First-principles data

- a-InGaO (In:Ga = 1:5), O atom (bonded to 2 In and 2 Ga; 2.94 Å from the defect) at interstitial H (charge -1; as a hydroxyl; nearest metals Ga at 2.3 Å, Ga at 2.7 Å, Ga at 2.7 Å, Ga at 2.7 Å and In at 2.8 Å): HSE06 on r²SCAN geometries (remark: such values missed their lab check; a learned potential made the glass; metals trap two of the electrons, and in HSE06 such forms are almost never as stable as charge +1; includes a lasting rearrangement of the glass) quadrupole coupling C_Q of ¹⁷O 1.25 MHz
- a-GaZnO (Ga:Zn = 1:1), O atom (bonded to 1 Ga and 2 Zn; 3.56 Å from the defect) at interstitial H (charge -1; as H on metal; nearest metals Zn at 1.6 Å, Ga at 2.1 Å, Ga at 2.4 Å, Zn at 3.0 Å and Zn at 3.1 Å): HSE06 on r²SCAN geometries (remark: such values missed their lab check; a learned potential made the glass; usually not the lowest form at this charge) quadrupole coupling C_Q of ¹⁷O 5.15 MHz
- amorphous In-Ga-Zn-O (In:Ga:Zn = 4:1:1), O atom (bonded to 3 In and 1 Zn; 3.98 Å from the defect) at interstitial H (charge +1; as a hydroxyl; nearest metals In at 2.5 Å, Zn at 2.5 Å, In at 2.6 Å, In at 2.8 Å and In at 3.0 Å): r2SCAN (remark: such values missed their lab check; a learned potential made the glass) quadrupole coupling C_Q of ¹⁷O -2.84 MHz, field-gradient asymmetry η 0.66
- a-InZnO (In:Zn = 1:1), O atom (neighbours In at 2.07 Å (which has 5 O), In at 2.21 Å (6 O), In at 2.26 Å (6 O), In at 2.51 Å (5 O); 2.67 Å from the defect) at an O vacancy (charge 0; the missing O was bonded to 4 In; nearest metals In at 1.4 Å, In at 2.0 Å, In at 2.4 Å, In at 2.5 Å and Zn at 3.3 Å): r2SCAN (remark: such values missed their lab check; a learned potential made the glass) quadrupole coupling C_Q of ¹⁷O -2.71 MHz, field-gradient asymmetry η 0.46
- a-InGaO (In:Ga = 3:1), O atom (bonded to 3 In; 1.93 Å from the defect) at interstitial H (charge +1; as a hydroxyl; nearest metals Ga at 2.4 Å, In at 2.6 Å, In at 2.7 Å, In at 2.8 Å and In at 3.1 Å): r2SCAN (remark: such values missed their lab check; a learned potential made the glass) quadrupole coupling C_Q of ¹⁷O 3.98 MHz, field-gradient asymmetry η 0.71
- amorphous In-Ga-Zn-O (In:Ga:Zn = 1:2:1), O atom (bonded to 1 In and 3 Ga; to 1 In and 2 Ga without the defect; 2.55 Å from the defect) at an O vacancy holding two H (charge +2; as one H on metal and a hydroxyl; the missing O was bonded to 1 In, 1 Ga and 1 Zn; nearest metals Zn at 1.9 Å, Ga at 2.1 Å, In at 2.9 Å, Ga at 3.3 Å and Ga at 3.3 Å): r2SCAN (remark: such values missed their lab check; a learned potential made the glass) quadrupole coupling C_Q of ¹⁷O 3.56 MHz, field-gradient asymmetry η 0.34
- a-GaZnO (Ga:Zn = 2:1), O atom (bonded to 3 Ga; 2.73 Å from the defect) at an O vacancy holding one H (charge +1; as H on metal; the missing O was bonded to 3 Ga; nearest metals Ga at 1.7 Å, Ga at 2.1 Å, Ga at 3.0 Å, Ga at 3.0 Å and Zn at 3.1 Å): HSE06 on r²SCAN geometries (remark: such values missed their lab check; a learned potential made the glass) quadrupole coupling C_Q of ¹⁷O 5.93 MHz
- amorphous In-Ga-Zn-O (In:Ga:Zn = 3:2:1), O atom (bonded to 1 In and 2 Ga; to 1 In and 3 Ga without the defect; 3.15 Å from the defect) at interstitial H (charge +1; as a hydroxyl; nearest metals Zn at 2.4 Å, In at 2.6 Å, Zn at 2.8 Å, Ga at 3.2 Å and Ga at 3.4 Å): LAK on r²SCAN geometries (remark: such values missed their lab check; a learned potential made the glass) quadrupole coupling C_Q of ¹⁷O 3.85 MHz
- amorphous In-Ga oxide (In:Ga = 1:1), O atom (bonded to 3 In; 3.14 Å from the defect) at an O vacancy (charge +2; the missing O was bonded to 3 In and 1 Ga; nearest metals In at 2.4 Å, In at 2.5 Å, Ga at 2.7 Å, In at 2.7 Å and Ga at 3.2 Å): HSE06 on r²SCAN geometries (remark: such values missed their lab check; a learned potential made the glass; the structure isn't a minimum in HSE06) quadrupole coupling C_Q of ¹⁷O 5.49 MHz
- amorphous In-Ga-Zn-O (In:Ga:Zn = 3:1:2), O atom (bonded to 4 In; 3.40 Å from the defect) at an O vacancy with one H 2.3 Å away (charge -1; as H on metal; the missing O was bonded to 3 In and 1 Ga; the metals nearest to the vacant site are Ga at 1.8 Å, In at 2.1 Å, In at 2.3 Å, In at 2.7 Å and Zn at 3.0 Å): LAK on r²SCAN geometries (remark: such values missed their lab check; a learned potential made the glass; the structure isn't a minimum in HSE06; it may ionize in a larger cell; metals trap two of the electrons, and in HSE06 such forms are almost never as stable as charge +1) quadrupole coupling C_Q of ¹⁷O 3.13 MHz
- amorphous In-Ga-Zn-O (In:Ga:Zn = 1:4:1), O atom (bonded to 2 In, 1 Ga and 1 Zn; 3.75 Å from the defect) at interstitial H (charge -1; as H on metal; nearest metals Ga at 1.6 Å, Zn at 1.8 Å, Ga at 2.8 Å, Ga at 2.9 Å and In at 3.1 Å): HSE06 on r²SCAN geometries (remark: such values missed their lab check; a learned potential made the glass; usually not the lowest form at this charge; includes a lasting rearrangement of the glass) quadrupole coupling C_Q of ¹⁷O -2.69 MHz
- a-InZnO (In:Zn = 5:1), O atom (bonded to 3 In and 1 Zn; 3.04 Å from the defect) at interstitial H (charge -1; as H on metal; nearest metals In at 1.7 Å, In at 1.8 Å, In at 2.7 Å, Zn at 3.4 Å and Zn at 3.6 Å): LAK on r²SCAN geometries (remark: such values missed their lab check; a learned potential made the glass; usually not the lowest form at this charge) quadrupole coupling C_Q of ¹⁷O -2.26 MHz
- a-InGaO (In:Ga = 2:1), O atom (bonded to 1 In and 2 Ga; 3.44 Å from the defect) at an O vacancy holding one H (charge -1; as H on metal; the missing O was bonded to 2 In and 1 Ga; nearest metals Ga at 1.6 Å, In at 1.9 Å, In at 2.4 Å, In at 3.1 Å and Ga at 3.1 Å): HSE06 on r²SCAN geometries (remark: such values missed their lab check; a learned potential made the glass; metals trap two of the electrons, and in HSE06 such forms are almost never as stable as charge +1) quadrupole coupling C_Q of ¹⁷O 4.88 MHz
- amorphous Ga-Zn oxide (Ga:Zn = 1:2), O atom (bonded to 1 Ga and 2 Zn; 3.51 Å from the defect) at an O vacancy holding two H (charge +2; as one H on metal and a hydroxyl; the missing O was bonded to 1 Ga and 3 Zn; nearest metals Zn at 1.7 Å, Zn at 2.0 Å, Zn at 2.9 Å, Ga at 3.0 Å and Zn at 3.1 Å): r2SCAN (remark: such values missed their lab check; a learned potential made the glass; includes a lasting rearrangement of the glass) quadrupole coupling C_Q of ¹⁷O 5.53 MHz, field-gradient asymmetry η 0.45
- amorphous In-Ga-Zn oxide (In:Ga:Zn = 1:1:2), O atom (bonded to 1 Ga and 2 Zn; 2.58 Å from the defect) at an O vacancy holding one H (charge -1; as H on metal; the missing O was bonded to 1 In and 3 Zn; nearest metals Zn at 1.7 Å, In at 1.8 Å, Zn at 2.2 Å, Zn at 2.5 Å and Zn at 3.5 Å): HSE06 on r²SCAN geometries (remark: such values missed their lab check; a learned potential made the glass; it may ionize in a larger cell; metals trap two of the electrons, and in HSE06 such forms are almost never as stable as charge +1) quadrupole coupling C_Q of ¹⁷O 4.95 MHz
- glassy InGaZnO4, O atom (bonded to 2 In, 1 Ga and 1 Zn; 2.88 Å from the defect) at an O vacancy with one H 2.3 Å away (charge -1; as H on metal; the missing O was bonded to 3 In and 1 Ga; the metals nearest to the vacant site are In at 1.9 Å, In at 1.9 Å, Ga at 2.1 Å, In at 2.6 Å and Ga at 3.6 Å): LAK on r²SCAN geometries (remark: such values missed their lab check; a learned potential made the glass; it may ionize in a larger cell; metals trap two of the electrons, and in HSE06 such forms are almost never as stable as charge +1) quadrupole coupling C_Q of ¹⁷O 3.15 MHz
- a-InZnO (In:Zn = 1:3), O atom (bonded to 1 In and 3 Zn; 3.17 Å from the defect) at interstitial H (charge -1; as a hydroxyl; nearest metals Zn at 2.3 Å, Zn at 2.4 Å, Zn at 2.5 Å, Zn at 2.5 Å and Zn at 2.5 Å): HSE06 on r²SCAN geometries (remark: such values missed their lab check; a learned potential made the glass; it may ionize in a larger cell; metals trap two of the electrons, and in HSE06 such forms are almost never as stable as charge +1) quadrupole coupling C_Q of ¹⁷O 3.43 MHz
- a-InZnO (In:Zn = 1:5), O atom (bonded to 3 In and 1 Zn; 3.18 Å from the defect) at an O vacancy (charge +2; the missing O was bonded to 1 In and 3 Zn; nearest metals Zn at 2.0 Å, Zn at 2.2 Å, Zn at 2.5 Å, In at 2.6 Å and In at 3.3 Å): LAK on r²SCAN geometries (remark: such values missed their lab check; a learned potential made the glass) quadrupole coupling C_Q of ¹⁷O 2.97 MHz
- amorphous In-Ga-Zn-O (In:Ga:Zn = 2:1:3), O atom (bonded to 1 In and 4 Zn; to 1 In and 3 Zn without the defect; 3.33 Å from the defect) at interstitial H (charge -1; as a hydroxyl; nearest metals In at 2.3 Å, In at 2.5 Å, Zn at 2.5 Å, Zn at 2.6 Å and Zn at 2.7 Å): r2SCAN (remark: such values missed their lab check; a learned potential made the glass; metals trap two of the electrons, and in HSE06 such forms are almost never as stable as charge +1) quadrupole coupling C_Q of ¹⁷O -2.05 MHz, field-gradient asymmetry η 0.74
- amorphous In-Ga-Zn-O (In:Ga:Zn = 2:3:1), O atom (bonded to 1 In, 2 Ga and 1 Zn; 3.09 Å from the defect) at interstitial H (charge -1; as H on metal; nearest metals Zn at 1.6 Å, Zn at 1.8 Å, In at 2.6 Å, Ga at 3.1 Å and Ga at 3.4 Å): r2SCAN (remark: such values missed their lab check; a learned potential made the glass; usually not the lowest form at this charge; includes a lasting rearrangement of the glass) quadrupole coupling C_Q of ¹⁷O 3.53 MHz, field-gradient asymmetry η 0.31
- a-InZnO (In:Zn = 2:1), O atom (bonded to 3 In and 1 Zn; 2.87 Å from the defect) (the lower in coupling of 2 such) at interstitial H (charge -1; as H on metal; nearest metals In at 1.8 Å, In at 2.0 Å, Zn at 2.9 Å, Zn at 3.1 Å and In at 3.4 Å): LAK on r²SCAN geometries (remark: such values missed their lab check; a learned potential made the glass; usually not the lowest form at this charge) quadrupole coupling C_Q of ¹⁷O -0.31 MHz
- a-InGaO (In:Ga = 1:2), O atom (bonded to 2 In and 2 Ga; 3.93 Å from the defect) at interstitial H (charge +1; as a hydroxyl; nearest metals Ga at 2.5 Å, Ga at 2.6 Å, Ga at 2.8 Å, Ga at 2.9 Å and In at 3.1 Å): LAK on r²SCAN geometries (remark: such values missed their lab check; a learned potential made the glass; includes a lasting rearrangement of the glass) quadrupole coupling C_Q of ¹⁷O -1.87 MHz
- amorphous In-Ga-Zn-O (In:Ga:Zn = 10:1:1), O atom (bonded to 3 In; to 3 In and 1 Zn without the defect; 3.22 Å from the defect) at an O vacancy with one H 2.6 Å away (charge -1; as H on metal; the missing O was bonded to 3 In; the metals nearest to the vacant site are In at 1.9 Å, In at 2.2 Å, In at 2.3 Å, In at 2.9 Å and Zn at 3.2 Å): LAK on r²SCAN geometries (remark: such values missed their lab check; a learned potential made the glass; it may ionize in a larger cell; metals trap two of the electrons, and in HSE06 such forms are almost never as stable as charge +1) quadrupole coupling C_Q of ¹⁷O 2.45 MHz
- a-InZnO (In:Zn = 1:2), O atom (bonded to 1 In and 3 Zn; 3.22 Å from the defect) at an O vacancy (charge 0; the missing O was bonded to 2 In and 2 Zn; nearest metals Zn at 1.7 Å, In at 2.1 Å, In at 2.1 Å, Zn at 2.7 Å and Zn at 3.3 Å): HSE06 on r²SCAN geometries (remark: such values missed their lab check; a learned potential made the glass; it may ionize in a larger cell) quadrupole coupling C_Q of ¹⁷O 2.30 MHz
- amorphous In-Ga-Zn-O (In:Ga:Zn = 5:1:6), O atom (bonded to 2 In and 2 Zn at 1.92 to 2.16 Å), undefected host, quenched structure no. 7: HSE06 on r²SCAN geometries (remark: such values missed their lab check; a learned potential made the glass) quadrupole coupling C_Q of ¹⁷O 2.59 MHz
- amorphous In-Ga-Zn oxide (In:Ga:Zn = 2:1:2), O atom (neighbours Zn at 2.01 Å (which has 4 O), In at 2.07 Å (4 O), In at 2.23 Å (6 O), In at 2.30 Å (6 O); 3.77 Å from the defect) at an O vacancy holding one H (charge -1; as H on metal; the missing O was bonded to 2 In and 1 Ga; nearest metals Ga at 1.6 Å, In at 1.6 Å, In at 2.8 Å, Ga at 3.2 Å and Zn at 3.5 Å): r2SCAN (remark: such values missed their lab check; a learned potential made the glass; it may ionize in a larger cell; metals trap two of the electrons, and in HSE06 such forms are almost never as stable as charge +1) quadrupole coupling C_Q of ¹⁷O 2.11 MHz, field-gradient asymmetry η 0.52
- amorphous In-Ga-Zn-O (In:Ga:Zn = 1:3:6), O atom (bonded to 1 In, 1 Ga and 2 Zn at 1.85 to 2.28 Å), undefected host, quenched structure no. 5: r2SCAN (remark: such values missed their lab check; a learned potential made the glass; the sign means little, as η is near 1) quadrupole coupling C_Q of ¹⁷O -2.96 MHz, field-gradient asymmetry η 0.98
- amorphous In-Ga-Zn-O (In:Ga:Zn = 1:3:2), O atom (bonded to 2 Ga and 1 Zn at 1.85 to 2.04 Å), undefected host, quenched structure no. 6: r2SCAN (remark: such values missed their lab check; a learned potential made the glass) quadrupole coupling C_Q of ¹⁷O 5.66 MHz, field-gradient asymmetry η 0.48
- amorphous In-Ga-Zn oxide (In:Ga:Zn = 3:1:1), O atom (bonded to 3 In; 3.25 Å from the defect) at an O vacancy (charge 0; the missing O was bonded to 3 In and 1 Zn; nearest metals In at 1.8 Å, In at 2.1 Å, Zn at 2.4 Å, In at 2.4 Å and Ga at 2.9 Å): HSE06 on r²SCAN geometries (remark: such values missed their lab check; a learned potential made the glass) quadrupole coupling C_Q of ¹⁷O 4.06 MHz
- amorphous In-Ga-Zn-O (In:Ga:Zn = 1:1:4), O atom (bonded to 1 In and 3 Zn at 1.95 to 2.48 Å), undefected host, quenched structure no. 6: r2SCAN (remark: such values missed their lab check; a learned potential made the glass) quadrupole coupling C_Q of ¹⁷O -1.78 MHz, field-gradient asymmetry η 0.42
- amorphous Ga-Zn oxide (Ga:Zn = 5:1), O atom (bonded to 3 Ga; 3.88 Å from the defect) at an O vacancy holding one H (charge +1; as H on metal; the missing O was bonded to 3 Ga; nearest metals Ga at 1.7 Å, Ga at 2.7 Å, Ga at 2.8 Å, Ga at 3.1 Å and Ga at 3.4 Å): LAK on r²SCAN geometries (remark: such values missed their lab check; a learned potential made the glass) quadrupole coupling C_Q of ¹⁷O 2.35 MHz